Formula, Symmetry, Case, Theory, Remark, Result
IrCaSr₂, Pnma, "(0 1 0) surface, 14.5 Å thick film", vdW-DF3-opt1, -, average DOS within approximately ±0.2 eV of the Fermi level 0.433 states/eV per atom
In₂Au₂La, I4/mmm, "(1 0 0) surface, 6.5 Å thick film", vdW-DF2, -, average DOS within approximately ±0.2 eV of the Fermi level 0.703 states/eV per atom
TaTi₂Zr₃N₆, C2/m, "(0 1 0) surface, 9.4 Å thick film", PBEsol, -, average DOS within approximately ±0.2 eV of the Fermi level 0.424 states/eV per atom
ScPtNiGa, P63mc, "(10-10) surface, 7.2 Å film", r²SCAN+rVV10, -, average DOS within approximately ±0.2 eV of the Fermi level 0.543 states/eV per atom
Al₄Cu, R3̄m, "(101̄1) surface, 7.3 Å thick film", HSE06, doubtful, average DOS within approximately ±0.2 eV of the Fermi level 0.327 states/eV per atom
PtBa₆As₂, C2/m, "(0 1 0) surface, 9.2 Å thick film", HSE06, -, average DOS within approximately ±0.2 eV of the Fermi level 0.519 states/eV per atom
W₂VCN₂, P6̄m2, "(112̄0) surface, 8.5 Å thick film", v2-sregTM, -, average DOS within approximately ±0.2 eV of the Fermi level 0.435 states/eV per atom
Mg2Ga, P63/mmc, -, optB86b-vdW, -, average DOS within approximately ±0.2 eV of the Fermi level 0.366 states/eV per atom
PtBaGe₃, I4mm, "(1 0 0) surface, 6.8 Å thick film", r²SCAN+SOC, doubtful, average DOS within approximately ±0.2 eV of the Fermi level 0.420 states/eV per atom
PtPdSb₂, P3̄m1, "(101̄0) surface, 10.7 Å thick film", v2-sregTM, doubtful, average DOS within approximately ±0.2 eV of the Fermi level 0.529 states/eV per atom
CoMnGe, P6₃/mmc, "(101̄0) surface, 3.5 Å thick film", HISS, -, average DOS within approximately ±0.2 eV of the Fermi level 0.322 states/eV per atom; spin polarization ratio near the Fermi energy 24.15 %; maximum local spin moment 4.246 μB
PdRu₂Hf₃, P4/mmm, "(1 0 1) surface, 12.1 Å thick film", HSE06, -, average DOS within approximately ±0.2 eV of the Fermi level 0.471 states/eV per atom
Pt₂MgCa₂, -, "(100)-oriented film, ca. 9 Å thick, outermost calcium exchanged for barium", MGGAC, doubtful, average DOS within approximately ±0.2 eV of the Fermi level 0.439 states/eV per atom
Al₅Ir₆Zr, Cmmm, "(0 1 0) surface, 6.3 Å thick film", PBEsol, -, average DOS within approximately ±0.2 eV of the Fermi level 0.779 states/eV per atom
BaPd2Ga, P63/mmc, "(10-10) surface, 7.6 Å film", PBEsol, doubtful, average DOS within approximately ±0.2 eV of the Fermi level 0.659 states/eV per atom
MoNbS₃Se, Pm, -, LDA, -, average DOS within approximately ±0.2 eV of the Fermi level 0.588 states/eV per atom
Sc₅SiS₄, I4/m, -, LDA, -, average DOS within approximately ±0.2 eV of the Fermi level 0.438 states/eV per atom
Rh₃FeSc₄, I4/mmm, "(1 0 0) surface, 8.9 Å thick film", r2SCAN, -, average DOS within approximately ±0.2 eV of the Fermi level 0.706 states/eV per atom; spin polarization ratio near the Fermi energy -17.82 %; maximum local spin moment 2.850 μB
Sn₂NiPd, P3̄m1, "(101̄0) surface, 10.4 Å thick film", BEEF-vdW, doubtful, average DOS within approximately ±0.2 eV of the Fermi level 0.496 states/eV per atom
InPdTi, P6̄2m, "(101̄0) surface, 17.6 Å thick film", r2SCAN, -, average DOS within approximately ±0.2 eV of the Fermi level 0.503 states/eV per atom; spin polarization ratio near the Fermi energy 36.82 %; maximum local spin moment 0.986 μB
AlCoMnB₂, Amm2, -, HSEsol, -, average DOS within approximately ±0.2 eV of the Fermi level 0.274 states/eV per atom
RhAu8, I4/mmm, "(001) surface, 4.1 Å film", PBEsol, doubtful, average DOS within approximately ±0.2 eV of the Fermi level 0.733 states/eV per atom
CrCoPt2, I4/mmm, -, optPBE-vdW, not the ground state, average DOS within approximately ±0.2 eV of the Fermi level 1.070 states/eV per atom; average Fermi velocity 2.596 10⁵ m/s; spin polarization ratio near the Fermi energy 29.06 %; maximum local spin moment 1.825 μB
Ca₃Sr₂Ba₂, P1̄, "(0 0 1) surface, 17.4 Å thick film", HSE06, -, average DOS within approximately ±0.2 eV of the Fermi level 1.181 states/eV per atom
ZnPt₅Co₄, P4/mmm, "(1 1 0) surface, 7.6 Å thick film", r²SCAN+rVV10, -, average DOS within approximately ±0.2 eV of the Fermi level 0.737 states/eV per atom; spin polarization ratio near the Fermi energy -46.16 %; maximum local spin moment 2.269 μB
CuSr₂, I4/mmm, "(1 0 0) surface, 9.5 Å thick film", rev-vdW-DF2, -, average DOS within approximately ±0.2 eV of the Fermi level 0.950 states/eV per atom
Ni5Cu, P4/mmm, "(110) surface, 6.9 Å film", r²SCAN+rVV10, -, average DOS within approximately ±0.2 eV of the Fermi level 1.197 states/eV per atom; spin polarization ratio near the Fermi energy -70.45 %; maximum local spin moment 0.879 μB
AlAgZr, P6₃/mmc, "(112̄0) surface, 4.5 Å thick film", r2SCAN, -, average DOS within approximately ±0.2 eV of the Fermi level 0.895 states/eV per atom
Co₃RhRu₂, P3m1, "(112̄0) surface, 6.6 Å thick film", r2SCAN, -, average DOS within approximately ±0.2 eV of the Fermi level 0.933 states/eV per atom; spin polarization ratio near the Fermi energy -23.54 %; maximum local spin moment 2.165 μB
WMo2Si6, Fmmm, "(010) surface, 7.8 Å film", rev-vdW-DF2, -, average DOS within approximately ±0.2 eV of the Fermi level 0.529 states/eV per atom
Zn₂Au₂Mg₃, Cmmm, "(1 0 0) surface, 10.1 Å thick film", PBEsol, doubtful, average DOS within approximately ±0.2 eV of the Fermi level 0.333 states/eV per atom
Ir₂HfSc, P4/mmm, "(1 1 0) surface, 8.8 Å thick film", TM, doubtful, average DOS within approximately ±0.2 eV of the Fermi level 0.629 states/eV per atom